Formula; Space group; Theory; Bulk elastic modulus [GPa]
triclinic NbAsO4; No. 2; r2SCAN+rVV10; 50
monoclinic Mn3Hf2Si; No. 12; DFT (r2SCAN); 111
monoclinic Mn3Ba2O8; No. 12; r2SCAN+U; 121
ScBr3; R-3; r2SCAN+rVV10; 16
tetragonal Rh3GeB; No. 127; DFT (r2SCAN); 227
tetragonal Ca4SiAs; No. 123; DFT (r2SCAN); 42
Zr2RuSi2; C2/m; DFT (r2SCAN); 169
monoclinic InY3O; No. 15; DFT (r2SCAN); 66